When the reaction O-H* + HfI4 → O-HfI3* + HI at a full inhibitor layer of bis(dimethylamino)dimethylsilane (bound by SiMe2(NMe2)2 + H* → SiC4H12N* + C2H7N; 1.7 per nm²), less one molecule per cell, on amorphous HfO2 with 6.7 OH per nm² (1.19 nm² cell, gas at 10 Pa) is calculated with transition-state theory on ωB97M-V//r²SCAN+rVV10 (remark: not checked against measurements; from a constrained structure, not a true saddle; one patch of a glass that a learned potential made; other bonds change too; the top may be a constrained point on the way into the layer; with estimated vibrations), the log10 of the site-normalised net rate (s⁻¹) at 150 °C, parallel reactions not considered is 4.0, the log10 of the site-normalised net rate (s⁻¹) at 250 °C, parallel reactions not considered is 3.9 and the log10 of the site-normalised net rate (s⁻¹) at 350 °C, parallel reactions not considered is 3.9.
When the aqueous cleavage of the Si-N bond of Si(OH)3-NH2 (a cluster model of silicon nitride) by NH2OH (by its O) (microsolvated by 3 extra waters, 1 mol/L etchant, associative route) is calculated with DLPNO-CCSD(T)/CBS//B3LYP-D4 plus ωB97M-V/SMD solvation (remark: this method missed its lab check), the Gibbs free energy of the reactant complex relative to the separated reactants at 25 °C is 26.5 kJ mol⁻¹, the ΔG of TS1 for Si-O bond formation at 25 °C with respect to the separate reactants is 55.6 kJ mol⁻¹, the G(first intermediate, adduct) − G(separated reactants) at 25 °C is 25.1 kJ mol⁻¹, the second-intermediate free energy referenced to the free reactants (adduct, 25 °C) is -3.1 kJ mol⁻¹, the TS3 free energy vs. free reactants (Si-N bond rupture, 25 °C) is 19.4 kJ mol⁻¹ and the free energy of the product complex with respect to the isolated reactants at 25 °C is -20.8 kJ mol⁻¹.
We ran scalar-relativistic r²SCAN on a pair of neutral Na and Si atoms in vacuum (different orbitals for different spins, lowest state found) and found that its net number of unpaired spins at a separation of 2.4 Å is 3.
When (0001)-oriented wurtzite AlN between shorted (110)-oriented vanadium electrodes (8 cation planes thick, bcc V strained to fit the film, abrupt single-domain model, planes counted from the interface that the polarization points away from) is calculated with r²SCAN+rVV10 (remark: not checked against measurements), the electronic density of states D(EF) in cation layer 7 is 0.0033 per eV per cation and the electronic density of states D(EF) in cation layer 8 is 0.017 per eV per cation.
When the band of the symmetric Si-O stretch of O bonded to C and Si (mixed with the skeletal bend at Si bonded to C and three O; one mode per cell) at the reacting site after the step O-H* + Si(nPr)(OMe)3 → O-Si(nPr)(OMe)2* + MeOH on α-cristobalite SiO2(101) with a single-silanol density of 4.9 nm⁻² (computational cell 1.6 nm² in area) is calculated with rev-vdW-DF2 (remark: the product may have lower forms), the avg. bond length (stretching bonds) is 1.659 Å.
When the removal of one surface atom as ZnF2(g) on wurtzite ZnO(0001) hydroxylated with 5.6 bridging OH per nm², after substitution of 3.7 OH per nm² by F (periodic surface cell, 1.08 nm² in area) is calculated with rev-vdW-DF2//r²SCAN+rVV10 (remark: not checked against measurements; an upper bound; the polar slab has an unscreened field), the energy cost of removal at the easiest site found, with any ligands abstracted from the surface is 3.63 eV.
We ran DFT (r2SCAN) on near-interface Al_In in an a-HfO2/a-In3GaZn2O8 stack (d_int = 1.5 Å (in a-In3GaZn2O8, from interface #1)) (remark: one site in one model; a metastable level in HSE06; the glass itself may hold the carrier; includes a wider rearrangement of the stack; the same calculation in HSE06 missed its lab check) and found that its (+2/+1) charge transition level above the a-In3GaZn2O8 VBM is 0.07 eV.
We ran ωB97M(2)//PBE0-D3(BJ) on the gas-phase reaction Se(OtBu)2 + H2O → Se(OH)(OtBu) + tBuOH (remark: not checked against measurements) and found that its reaction enthalpy at 298 K is 17.5 kJ mol⁻¹.